Calculated properties

formula, symmetry, case, functional, remark, result, experimental value
tetragonal AgRh4Ti5 intermetallic, P4/mmm, -, DFT-PBEsol, -, volume 14.9 Å³/atom, -
trigonal Ta2Mo2CN, P-3m1, -, DFT-PBEsol, -, "resistivity times mean free path, ρλ (in the basal plane) 9.060 10⁻¹⁶ Ω m²; resistivity times mean free path, ρλ (along c) 13.01 10⁻¹⁶ Ω m²; Poisson's ratio (Hill average) 0.302; longitudinal speed of sound in a polycrystal 5.977 km/s; transverse speed of sound in a polycrystal 3.182 km/s; elastic Debye temperature 451.7 K", -
4H-zinc(II) sulfide, -, +2.25% [1-100]/[11-20] shear strain, DFT-PBEsol, -, computed band gap 2.07 eV, "unstrained ZnS (4H, P63mc): band gap 3.85 eV"
cubic LaYGaZn intermetallic, F-43m, -, PET-OMAD-S (machine-learned potential), -, lowest optical phonon at the zone centre (negative if imaginary) 114.5 cm⁻¹, -
orthorhombic CrAs2 (chromium diarsenide), Pnnm, -, DFT-PBEsol, not the ground state, density 6.688 g/cm³; mean distance to the nearest neighbour 2.443 Å; lattice constant a 5.361 Å; lattice constant b 6.211 Å; lattice constant c 3.010 Å; mean distance from the Cr site to its 6 nearest neighbours 2.455 Å, -
β-mercury(II) sulfide, F-43m, +1.2% [110]/[001] shear strain, rMS-RPBEl, -, energy relative to the unstrained cell 0.290 meV/atom; shear stress 0.292 GPa, -
tetragonal Ba4GeP, P4/mmm, -, HISS, -, density of states within about 0.2 eV of the Fermi level 0.544 states/eV per atom; shear modulus (Hill average) 13.23 GPa; Young's modulus (Hill average) 34.31 GPa; elastic constant C11 45.56 GPa; elastic constant C12 26.15 GPa; elastic constant C13 13.00 GPa, -
orthorhombic hafnium zirconium titanium nitride (Hf2ZrTiN4), Pmm2, -, DFT-HSE06, doubtful: it includes the strain energy of another functional's geometry, formation energy -1.77 eV/atom, -
hexagonal cesium aluminum silicide (CsAlSi), P63/mmc, -, DFT (LDA), -, formation energy -0.04 eV/atom, -
K2SnSeTe, P21/m, -, DFT-r2SCAN, -, mean distance from Sn to its nearest neighbour 2.582 Å, -
orthorhombic Ba4BiAsO8, Cmmm, using the Ba4BiSbO8 cell parameters, DFT-PBEsol, without LO-TO splitting, highest zone-center phonon 580 cm-1, -
hexagonal ScSeF, P63/mmc, -, DFT-r2SCAN, -, density 4.967 g/cm³; mean distance to the nearest neighbour 2.420 Å; lattice constant a 3.760 Å; lattice constant c 7.806 Å; mean distance from the Sc site to its 3 nearest neighbours 2.171 Å, -